First-principles data

H/Si(001)-(2×1), band of the symmetric B-H stretch of BH2 bonded to two Si (one mode per cell) at the reacting site after the step BH3(g) + H* → BH2* + H2(g) (at a surface Si atom), cell area 2.4 nm² | rev-vdW-DF2 (remark: not checked against measurements; the product may have lower forms) | IR intensity per cell with the field normal to the surface: 13 km/mol
the reaction (CH3)2NNH2* → CH3N(CH2)NH2* + H* on Mo(110) | RPBE//rev-vdW-DF2 | activation barrier relative to the adsorbed reactant: 0.63 eV | transition-state energy relative to the gas-phase reactant: 0.02 eV
reaction Rh(CH2CHCH2)* → Rh* + CH2CHCH2* on Si-terminated MnP-type RhSi(011) (axes b < a < c) | r2SCAN+rVV10//rev-vdW-DF2 (remark: this method puts whole depositions too far uphill) | reaction energy relative to isolated adsorbed species, without coadsorbate interactions: 0.86 eV
SiC in F4̄3m, coherent twin boundary with (111) as the twin plane, rotation twin, electron density of 2×10²⁰ /cm³ in the conduction band | r²SCAN | expansion normal to the fault plane: 0.008 Å
amorphous SiO2 with 4.1 OH per nm², reaction O-H* + ZrCl4 → O-ZrCl3* + HCl, 1.45 nm² cell, gas at 10 Pa | transition-state theory on HSE06-D3(BJ)//r2SCAN+rVV10 (remark: r2SCAN+rVV10 missed its lab check on sticking probabilities; one patch of a glass that a learned potential made; the slab has a lower form) | Arrhenius activation energy of the reaction from the adsorbed state at 250 °C: 0.51 eV | common logarithm of the forward reaction rate coefficient (per second, from the adsorbed state) at 250 °C: 7.6 | log10(k_rev/s⁻¹) at 250 °C: 9.6 | log10 of the reactive uptake coefficient at 250 °C: 0.0
H₂O on Ir(211) | optB88-vdW//rev-vdW-DF2 (remark: the same calculation in rev-vdW-DF2 missed its lab check on binding energies) | harmonic free energy of adsorption at 10 Pa and 200 °C: 0.35 eV | harmonic free energy of adsorption at 10 Pa and 300 °C: 0.55 eV | harmonic free energy of adsorption at 10 Pa and 400 °C: 0.75 eV
C₂H₆ adsorbed on TiN(111) terminated by a complete O layer on the sites of the next N layer, molecular adsorption, coverage 1.08 nm⁻² | r2SCAN+rVV10 (remark: an idealized termination) | closest-contact distance between adsorbate C and surface Ti atoms not bonded to each other: 3.92 Å | maximum adsorption-induced C–H bond length change: 0.001 Å | largest C-C bond length change upon adsorption: 0.000 Å
m-ZrO₂(1̄11) hydroxylated with 4.5 bridging OH nm⁻², reaction C4H12NOSi* + H2O → C4H13NOSi + OH* at a full inhibitor layer of bis(dimethylamino)dimethylsilane (bound by SiMe2(NMe2)2 + H* → SiC4H12N* + C2H7N; 2.3 per nm²), 10 Pa gas pressure, 1.33 nm² cell | transition-state theory on HSE06-D3(BJ)//r2SCAN+rVV10 (remark: r2SCAN+rVV10 missed its lab check on layers' densities and losses) | Arrhenius-form activation energy for release of the gaseous product from the surface at 250 °C: 1.45 eV | log10 k in s⁻¹ for the product desorption step at 250 °C: 3.9
β-Si₃N₄, interstitial titanium (Tiᵢ), charge 0, spin 1, about Ci symmetry, nucleus: N with 3 Si at 1.73 to 1.74 Å, 3.29 Å from the atom with the most spin, mean of 2 alike | HSE06 (remark: this charge is never the stable one) | isotropic hyperfine parameter A_iso of ¹⁴N: 2.84 MHz | ¹⁴N anisotropic hyperfine constant b (A∥ = a + 2b): 0.44 MHz | quadrupolar coupling constant C_Q for nitrogen-14: -2.35 MHz | asymmetry parameter η: 0.12 | spin density integrated over the atom's Voronoi cell: 0.031 electrons | site-projected net spin of s character (PAW sphere): 0.002 electrons
phosphosilicate glass (PSG) with P:Si = 1:8 (Si₃₂P₄O₇₄ model), reaction P=O + HF → P(F)-OH of one molecule with one P=O bond, at one 1.45 Å bond picked as typical, with the attacked P bonded to O at 1.45, O at 1.57, O at 1.57 and O at 1.58 Å, and the double bond's O to 1 P, at the transition state | r2SCAN+rVV10 (remark: the glass is a bond-switching model) | Bader charge on P at the site of attack: 3.77 e | partial charge on the double bond's oxygen from Bader analysis: -1.42 e | atoms-in-molecules (AIM) net charge of the molecule's fluorine: -0.78 e | Bader charge on the transferred H atom: 0.68 e
C-type Y₂O₃, tin-for-yttrium substitution (Sn_Y), +1 charge state, on the 6-fold coordinated Y site (Y–O = 2.28 Å) | r²SCAN (remark: such values missed their lab check) | O 1s binding-energy shift from the defect-free crystal in the initial-state approximation (average of 6 atoms 2.1 Å from the defect center): 0.67 eV
Ru(CH₂CHCH₂)(CH₂CCH₂)(ads) → Ru(CH₂CHCH₂)(ads) + CH₂CCH₂(ads) on Ru(0001) | harmonic transition-state theory on r2SCAN+rVV10//rev-vdW-DF2 (remark: the same calculation in rev-vdW-DF2 missed its lab check on barriers) | decadic logarithm of the forward rate coefficient in s⁻¹ at 200 °C: 7.0 | decadic logarithm of the forward rate coefficient in s⁻¹ at 300 °C: 8.3 | decadic logarithm of the forward rate coefficient in s⁻¹ at 400 °C: 9.1 | log10 k_b (s⁻¹ per site, unit coverages) at 300 °C: 9.8
trigonally bonded (sp²) a-BN, reaction B-N + NH3 → B-NH2 + H-N of one molecule with one B-N bond, for cleavage of one 1.51 Å bond chosen for its low transition- and final-state energies, with attack on B bound to 3 N and the leaving N bridging 3 B at 105° and 135° to the cleaved bond | PBE0-D3(BJ) on r2SCAN+rVV10 geometries (remark: not checked against measurements; the glass is a bond-switching model; the molecule is no longer intact at the start) | initial-state energy (molecule next to the bond) referenced to the free gas and the bare glass: -1.29 eV
rutile-structured TiO₂ with Ti-site Zr substitution (3 in 8 f.u.), Cm (No. 8), one SQS, σ_ij = 0 | DD-PBE0 on r2SCAN+rVV10 geometries (remark: not checked against measurements) | theoretical band gap: 3.63 eV
amorphous In-Ga-Zn oxide (In:Ga:Zn = 2:3:1), O atom (bonded to 3 Ga; 3.20 Å from the defect) at an O vacancy holding two H (charge +2; as one H on metal and a hydroxyl; the missing O was bonded to 1 In and 2 Ga; nearest metals Ga at 2.0 Å, In at 2.0 Å, Ga at 2.5 Å, Zn at 3.5 Å and Ga at 3.5 Å) | r²SCAN (remark: not checked against measurements; a learned potential made the glass; without the cell's charged background, about 0.2 eV higher per unit of positive charge; with the core hole its sign may differ) | initial-state O 1s core-level binding energy shift relative to the O average in the defect-free film: -0.08 eV | initial-state ΔBE(O 1s) vs. the same atom without the defect: 0.47 eV
amorphous indium gallium zinc oxide with an atomic ratio of In:Ga:Zn = 1:1:4, O atom (neighbours Ga at 1.85 Å (which has 3 O), Zn at 1.92 Å (4 O), In at 2.14 Å (6 O); 3.21 Å from the defect) at an O vacancy (charge +1; the missing O was bonded to 1 Ga and 2 Zn; nearest metals Zn at 1.8 Å, Ga at 1.9 Å, Zn at 2.3 Å, Zn at 3.5 Å and Zn at 3.6 Å) | r²SCAN (remark: a learned potential made the glass; this form is never the stable one in HSE06) | spin-up minus spin-down s-electron count in the atomic PAW sphere: 0.003 electrons | p contribution to the atom's net spin in its projector augmented-wave (PAW) sphere: 0.053 electrons
reaction in which aqueous peracetic acid oxidizes the silicon–hydrogen bond of the Si(GeH₃)(SiH₃)(OH)-H cluster model for SiGe, microsolvated by 3 additional H2O, c(etchant) = 1 mol/L, oxidation in multiple steps | ωB97M-V/C-PCM//B3LYP-D4 (remark: this method missed its lab check; in ωB97M-V/SMD it lies below a neighboring minimum, so is no barrier from that side) | G(TS1) − ΣG(isolated reactants) at 25 °C (Si–O bond formation and 2 H transfers): 80.4 kJ mol⁻¹ | ΔG‡ of TS2 (2 H transfers) measured from the separated reactants at 25 °C: 81.8 kJ mol⁻¹
amorphous InGaZnO4 of low density (5.53 g/cm³), O atom (bonded to 1 In and 3 Zn; 3.70 Å from the defect) at interstitial H (charge +1; as a hydroxyl; nearest metals Ga at 2.3 Å, Zn at 2.6 Å, Zn at 2.9 Å, Zn at 3.6 Å and Zn at 3.6 Å) | r²SCAN (remark: not checked against measurements; a learned potential made the glass; includes a lasting rearrangement of the glass; without the cell's charged background, about 0.2 eV higher per unit of positive charge; with the core hole its sign may differ) | initial-state O 1s core-level binding energy shift relative to the O average in the defect-free film: -0.04 eV | initial-state ΔBE(O 1s) vs. the same atom without the defect: -0.03 eV
the aqueous cleavage of the Ge-O bond of GeH(GeH3)2-OH (a cluster model of germanium) by HF with H3O⁺, 3 further explicit waters, etchant at 1 mol/L, its parts already together, associative path | ωB97M-V/SMD//B3LYP-D4 (remark: this method missed its lab check; no saddle was found, so a constrained structure stands in for it) | electronic energy of the second transition state (Ge–O bond breaking) with respect to the isolated reactants: -50.8 kJ mol⁻¹
Ta in Im3̄m, substitutional Sn on the Ta site at the maximum of the generalized stacking fault energy (GSFE) curve for 1/2[11̄1] slip on the (110) plane | PBEsol on r2SCAN geometries (remark: not checked against measurements) | segregation energy at the site closest to the fault plane (negative = bound): -0.060 eV
Cu self-diffusion along the Σ13 (510)[001] symmetric tilt grain boundary in fcc Cu | RPBE (remark: the same calculation in r2SCAN missed its lab check; may depend on the cell's width) | minimum activation energy over directions, referenced to bulk diffusion: -1.33 eV
dangling bond on an N atom bonded to three Ga, near the Al₂O₃–Al₀.₂₅Ga₀.₇₅N(0001) interface, 1.0 Å into the Al0.25Ga0.75N from interface 2, the N face, (000-1), of Al0.25Ga0.75N against Al2O3, total charge 0, reaction: N-H + H′2 → N-H′ + HH′ | RPBE + transition-state theory with a kT/h prefactor (remark: one path at one site in one model; not checked against measurements) | log10 of the ZPE-corrected forward rate constant in s⁻¹ at 125 °C: -9.8 | log10 of the ZPE-corrected forward rate constant in s⁻¹ at 400 °C: -0.3 | log10 of the reverse-reaction rate per second with zero-point vibrational energy correction, 125 °C: -9.8 | log10 of the reverse-reaction rate per second with zero-point vibrational energy correction, 400 °C: -0.3
gaseous HfOF, name: fluorooxohafnium | ωB97X-D3(BJ) | net atomic charge of hafnium in the Hirshfeld scheme: 0.79 e | net atomic charge of oxygen in the Hirshfeld scheme: -0.50 e | net atomic charge of fluorine in the Hirshfeld scheme: -0.29 e | Hirshfeld spin on Hf: 0.99 | Hirshfeld spin on O: 0.00 | Hirshfeld spin on F: 0.01
ordered ZrSb₀.₅P₀.₅ in P6₃/mmc, relaxed using the r2SCAN functional | r²SCAN | ballistic conductance per unit area across the (0001) plane: 0.165 ×10¹⁵ S/m² | ballistic conductance per unit area across the (101̄0) plane: 0.204 ×10¹⁵ S/m² | ballistic conductance per unit area across the (112̄0) plane: 0.208 ×10¹⁵ S/m² | ballistic conductance per unit area across the (101̄1) plane: 0.204 ×10¹⁵ S/m²
Pca2_1 HfO₂:(Gd,Si) with 6.25% Gd and 3.12% Si on the cation sublattice and 1.56% charge-compensating V_O on the O sublattice, zero stress, single Hf₂₉Gd₂SiO₆₃ SQS, homogeneous polarization switching via Pbcm, O ions crossing the cation planes | LDA (remark: not checked against measurements) | energy barrier for polarization reversal: 139.0 meV per formula unit | energy difference between the reversed and initial states at fixed dopant positions: 11.7 meV per formula unit | P_s along c (ΔP/2): 70.3 μC/cm²
reaction Co(CO)₂(NO)(g) + e⁻ → Co(CO)₂(g) + NO⁻(g) | ωB97M-V//ωB97X-D3(BJ) (remark: not checked against measurements; the double hybrid and the other functionals disagree; spin-contaminated) | thermodynamic threshold energy at 0 K: 1.40 eV
gas-phase reaction AlMeCl2(CO) → AlMeCl2 + CO | r2SCAN-D4//PBE0-D3(BJ) (remark: this method missed its lab check) | enthalpy of bond dissociation at 298 K: 45.6 kJ mol⁻¹
slab model of the tetragonal HfO₂ (101) surface (P42/nmc, free-standing, 2 cation layers), (a, b, c) = (3.6, 3.6, 5.2) Å for indexing, 2:1 F-for-O exchange on both faces, 4 O replaced per face per 45 Å² cell | r2SCAN on r2SCAN+rVV10 geometries (remark: not checked against measurements; the film left that phase as it relaxed, and what it became depends on the search; the phase may yet survive in DFT) | slab excess energy over the bulk crystal and isolated HF and H₂O at 0 K, divided by the combined area of both faces: -1.341 J/m2 | relative energy ΔE with the bulk m-phase (P21/c) and isolated HF and H₂O at 0 K as reference states: -787.8 meV per cation | reaction energy ΔE_r of the pristine film with HF, releasing H₂O, per O replaced by 2 F (negative if favourable): -1.806 eV | magnitude of the vacuum-level step across the film: 0.00 eV
C_Nb in the outermost atomic layer of Nb(110), carbon relaxes away from the ideal site | BEEF-vdW on rescaled rev-vdW-DF2 geometries (remark: the same calculation in rev-vdW-DF2 missed its lab check on pure metals) | substitution energy E_subst with CH₄ gas minus 2 H₂ as the C source and solid Nb as the Nb sink: 1.53 eV | impurity segregation energy, E(this site) − E(same site type 4.6 Å deep): -1.59 eV
gaseous SrMe2⁻, doublet, anion of: dimethylstrontium | ωB97X-D3(BJ) | ZPE correction: 1.729 eV
single Ti-for-Ni substitution in the outermost atomic layer of the Ni-terminated (100) facet of δ-Ni₂Si, b < a < c setting | rev-vdW-DF2 (remark: this method missed its lab check on pure metals) | impurity segregation energy, E(this site) − E(same site type 4.4 Å deep): -0.06 eV
TiAl in P4/mmm, glide on (111) with slip vector 1/6[112̄] | LDA on r2SCAN geometries (remark: not checked against measurements) | γ_us (normal relaxation only): 346 mJ/m² | generalized stacking fault energy (GSFE) at the end of the slip path, relaxed only normal to the fault plane: 184 mJ/m²